First-principles data

hydroxylated anatase TiO2(001), with 4.7 terminal OH per nm², O atom (in C2H7O3Ti; bonded to H and Ti; accepting an H bond from O, donating an H bond to O) of the adsorbed product of the step O-Ti(OMe)3* + H2O → O-Ti(OH)(OMe)2* + MeOH (earlier: Ti(OMe)4 monomer binds at O-H and loses OMe as MeOH), coverage 0.78 per nm² | r2SCAN on r2SCAN+rVV10 geometries (remark: the real surface's full reconstruction is left out; the product may have lower forms) | atoms-in-molecules (AIM) charge on O in the ground state: -1.22 e | O Bader charge (core-hole state, incl. hole charge): -0.83 e | adsorbate Bader electron gain in the core-hole state (overstates charge transfer): 0.26
monolayer H-WTe2 on a polar CuInP2S6 monolayer, √3×√3 on 1×1 cells, rotated by 30°, the polar layer strained to fit, the polar layer's dipole away from H-WTe2, which lies on its side without the Cu | optB86b-vdW (remark: not checked against measurements; sensitive to the choice of valence shells) | Eb: 22.62 meV/Å² | vdW gap d_vdW (atomic plane to atomic plane): 3.290 Å
Si, Bi(Si)–Au(Si) pair, charge +1, spin 3/2, about C3v symmetry, nucleus: Si with 4 Si at 2.34 to 2.36 Å, 3.91 Å from the atom with the most spin, mean of 6 alike | DFT-HSE06 (remark: the ground state is unsure; the isotropic part lacks core polarization) | ²⁹Si A-tensor principal component of least magnitude: -0.78 MHz | intermediate-magnitude principal value of the ²⁹Si hyperfine tensor: -0.86 MHz | ²⁹Si principal hyperfine coupling constant of largest magnitude: -4.77 MHz
HfF4(-111) surface, ligand transfer F* + SiCl2(CH3)2 → Cl* + SiFCl(CH3)2, which hands Cl to a top Hf atom (originally bonded to 6 F), in-plane supercell area: 1.78 nm2 | transition-state theory on HSE06-D3(BJ)//r2SCAN+rVV10 (remark: r2SCAN+rVV10 missed its lab check on barriers) | log10 of the reaction rate per free site (s⁻¹) from the gas at 1 Torr and 150 °C: -1.0 | log10 of the reaction rate per free site (s⁻¹) from the gas at 1 Torr and 250 °C: -0.9 | log10 of the reaction rate per free site (s⁻¹) from the gas at 1 Torr and 350 °C: -0.8 | log10 of the rate coefficient in s⁻¹ for crossing the activation barrier from the adsorbed state, 150 °C: 5.5 | log10 of the rate coefficient in s⁻¹ for crossing the activation barrier from the adsorbed state, 250 °C: 6.8 | log10 of the rate coefficient in s⁻¹ for crossing the activation barrier from the adsorbed state, 350 °C: 7.6
gas-phase abstraction Rh(EtCp)(chd) + Br → Rh(cyclo[CH2CHCHCHCHCH])(EtCp) + HBr, chd: 1,3-cyclohexadiene | transition-state theory with Eckart tunneling on ωB97M-V//ωB97X-D3(BJ) (remark: not checked against measurements; overstated, as the saddle lies below the reactants) | log₁₀ of the rate coefficient in cm³ molecule⁻¹ s⁻¹ at 100 °C in the high-pressure limit: -11.4 | log₁₀ of the rate coefficient in cm³ molecule⁻¹ s⁻¹ at 200 °C in the high-pressure limit: -11.6 | log₁₀ of the rate coefficient in cm³ molecule⁻¹ s⁻¹ at 300 °C in the high-pressure limit: -11.7 | log₁₀ of the rate coefficient in cm³ molecule⁻¹ s⁻¹ at 400 °C in the high-pressure limit: -11.7
uncoated hexagonal La2O3 (0001), ordered monolayer of the phosphonic acid C6H7O3P (R-PO(OH)2 → RPO3H* + H*, R = phenyl, H* on a surface anion), 2-molecule cell, 3.74 molecules/nm² | rev-vdW-DF2 (remark: this kind of calculation missed its lab check; such changes were mostly too negative; protons moved, so the layer isn't quite the equation's product; includes a rearrangement of the surface) | work function shift ΔΦ on coating (vacuum-level step, excluding band bending): -0.26 eV
an intermediate of the gas-phase ligand exchange Ta(CH3O)5 + SiH2Cl2 → Ta(CH3O)4Cl + SiH2ClOCH3, singlet, with both the old and the new bonds | ωB97X-D3(BJ) | Ta–O distance (bond broken in the reaction): 2.14 Å | Mayer bond order of the Ta–O bond broken in the reaction: 0.47 | Si–Cl distance (bond broken in the reaction): 2.18 Å | Mayer bond order of the Si–Cl bond broken in the reaction: 0.84 | Ta–Cl distance (bond formed in the reaction): 2.65 Å | Ta-Cl Mayer bond order (bond formed by the reaction): 0.38
monoclinic HfO2 [P21/c], La on Hf's site next to Ta on Hf's site, charge 0 | DFT-r2SCAN (remark: such values missed their lab check) | defect-induced change in the 1s binding energy of one oxygen atom 3.1 Å from the center of the defect (initial-state model, relative to the perfect crystal): -0.07 eV | defect-induced change in the 1s binding energy of one oxygen atom 3.3 Å from the center of the defect (initial-state model, relative to the perfect crystal): -0.21 eV | defect-induced change in the 1s binding energy of one oxygen atom 3.4 Å from the center of the defect (initial-state model, relative to the perfect crystal): 0.30 eV | defect-induced change in the 1s binding energy of one oxygen atom 3.6 Å from the center of the defect (initial-state model, relative to the perfect crystal): -0.22 eV | defect-induced change in the 1s binding energy of one oxygen atom 3.7 Å from the center of the defect (initial-state model, relative to the perfect crystal): 0.36 eV | defect-induced change in the 1s binding energy of one oxygen atom 4.0 Å from the center of the defect (initial-state model, relative to the perfect crystal): -0.27 eV
AlH(CH3) on Al/Ir-terminated IrAl(110) with 3.9 preadsorbed Al atoms/nm², periodic surface cell of 1.02 square nanometres | r2SCAN+rVV10//rev-vdW-DF2 (remark: the same calculation in rev-vdW-DF2 missed its lab check on clean surfaces; an adsorbed state may be short-lived; a bond is so stretched that an adsorbate may be little more than its pieces; the clean surface was searched harder than the layer) | change in adsorption energy relative to the clean surface (positive = weaker binding): 1.27 eV
pristine (0001) facet of Re, ordered monolayer of the thiol C18H38S (R-SH → RS* + ½ H2, R = octadecyl), 1-molecule cell, 3.81 molecules/nm² | rev-vdW-DF2 (remark: this kind of calculation missed its lab check) | film thickness from the topmost atom of the uncoated substrate to the topmost atom of the monolayer, ignoring hydrogen: 17.7 Å
Cr adatom on a freestanding 1T-phase SnS2 monolayer | DFT-HSE06 (remark: such sites, shapes and spins missed their lab check) | out-of-plane height of Cr above the monolayer's outer atomic plane in the +1 charge state: 0.43 Å | Bader charge of the Cr atom in charge state +1: 1.16 e | net magnetic moment from spin at q = 0: 4 Bohr magnetons | shortest Cr–S interatomic distance at charge 0: 2.38 Å | out-of-plane height of Cr above the monolayer's outer atomic plane in the 0 charge state: 0.48 Å | Bader charge of the Cr atom in charge state 0: 1.00 e
Rh_W substitutional defect in amorphous W2N, average over sites | PBEsol on r2SCAN geometries (remark: not checked against measurements; a learned potential made the glass; only 2 sites gave a value; sites were chosen for an easy hop of the host's atom) | ΔQ relative to W self-diffusion (ΔEm − Eb, vacancy mechanism, Eb > 0 for attraction): -0.31 eV
bixbyite In2O3 [Ia-3], Cr on In's site, charge +2, spin 1/2, on the In site with 6 O at a mean 2.19 Å, about C2 symmetry, nucleus: In with 6 O at 2.12 to 2.32 Å, 3.35 Å from the atom with the most spin, mean of 2 alike | PBEsol on HSE06 geometries | ¹¹⁵In nuclear quadrupole coupling constant: -92.1 MHz | net spin within the atom's Voronoi cell: 0.007 electrons
GaP (gallium phosphide), P(Ga) center, charge +1, spin 1/2, about C3v symmetry, nucleus: P with 1 P at 2.25 Å and 3 Ga at 2.39 to 2.43 Å, 3.92 Å from the atom with the most spin, mean of 3 alike | r2SCAN on HSE06 geometries | net spin within the atom's Voronoi cell: 0.062 electrons
β-Ga2O3 (010) surface without adsorbates, O atom (in O2; bonded to O, and to Ga of the surface; accepting an H bond from O; one of 2 alike) of reacted H2O2 (split into O2 (on Ga) and 2 × H (on O)), adsorption density 0.73 nm⁻² | HSE06 ΔSCF on r2SCAN+rVV10 geometries (remark: not checked against measurements; the surface is metastable, as it has a lower form; other products may be lower; less sure, as electrons probably drifted into a level that the hole pulls down) | ΔEB(O 1s) relative to gas-phase H2O2 (O bonded to H and O): -3.31 eV
NiSi [Pnma], dissolved Sb, rich limits set by the pure elements or spontaneous vacancies, ignoring other compounds | RPBE on r2SCAN geometries (remark: the same calculation in r2SCAN missed its lab check; this route is in doubt) | Q (V_Si mechanism, equilibrium, Ni-rich, from the most stable site): 1.46 eV | equilibrium Ea for Si-vacancy-assisted diffusion from the ground-state site, Si-rich: 2.38 eV
reaction Al(Me-amd)(CH3)2* → Al(Me-amd)(CH3)* + CH3* on Al-terminated NiAl(100), Me-amd: N,N'-dimethylacetamidinate | rev-vdW-DF2 (remark: this method puts whole depositions too far uphill) | ΔE_rxn (species adsorbed separately): -0.53 eV
a single Ta adatom on monolayer h-BN | HSE06//r2SCAN+rVV10 (remark: the same calculation in r2SCAN+rVV10 missed its lab check on barriers; functionals disagree on its spin) | hopping diffusion barrier E_hop along the lowest-barrier direction: 0.251 eV
α-cristobalite SiO2(101) with 4.9 single silanols per nm², band of the bend of OH bonded to Ru and Si (mixed with the rock of CH3 bonded to C; one mode per cell) at the reacting site after the step O-H* + Ru(EtCp)(dmpd) → O-Ru(dmpd)* + EtCpH (dmpd = 2,4-dimethylpentadienyl), 1.6 nm² cell | DFT-PBEsol (remark: not checked against measurements; the product may have lower forms) | surface-normal component of the infrared intensity per cell: 1.3 km/mol
pristine palladium (111) substrate, Co atom (in C6H5CoO; bonded to 6 C, and to 2 Pd of the surface) of the adsorbed product of the step CoCp(CO)2 → Co(C5H5)(CO)* + CO*, adsorption density 0.95 nm⁻² | PBEsol ΔSCF on r2SCAN+rVV10 geometries (remark: not checked against measurements; may be in another magnetic state; the product may have lower forms; less sure for a transition metal in a compound) | core-level Co 2p3/2 binding-energy shift (relative to Co bonded to 7 C in gaseous CoCp(CO)2, after adding the adsorbate-free surface's work function): -2.47 eV
InGaZnO4 (indium gallium zinc oxide) [P2/m, No. 10], V(In)–Hf(In) pair, Ga and Zn ordered in rows, charge -1, spin 1/2, on the In site with 6 O at a mean 2.19 Å and the In site with 6 O at a mean 2.19 Å, about C1 symmetry, nucleus: In with 6 O at 2.11 to 2.26 Å, 3.99 Å from the atom with the most spin | DD-PBE0 on HSE06 geometries (remark: the isotropic part lacks core polarization) | A_iso(¹¹⁵In): -3.11 MHz | b(¹¹⁵In) (A∥ = a + 2b): 0.24 MHz
Co(PF3)4 adsorbed on Si-terminated CoSi2(111) precovered with 6.1 Si per nm², 1.49 nm² cell | rev-vdW-DF2 (remark: the surface itself rearranges) | sum of net atomic Bader charges over the adsorbate: -0.24 e | Δφ on adsorption: -0.12 eV | highest adsorbate normal-mode frequency (harmonic approximation): 881 cm⁻¹
amorphous In-Ga-Zn oxide (In:Ga:Zn = 2:3:1), O atom (bonded to 1 In and 2 Ga at 1.86 to 2.11 Å), defect-free, quenched sample 7 | LAK on r2SCAN geometries (remark: such values missed their lab check; a learned potential made the glass) | NQCC C_Q for ¹⁷O: 3.65 MHz
the reaction Al(CH3)3* → Al(CH3)2* + CH3* on Ru(10-15) precovered with 7.4 CH3 per nm², 1.35 nm² cell | RPBE//rev-vdW-DF2 (remark: the layer rearranges into a higher form than its reference, and a lower one may exist; any barrier to entering the layer is left out) | saddle-point energy with respect to the gaseous reactant: 1.37 eV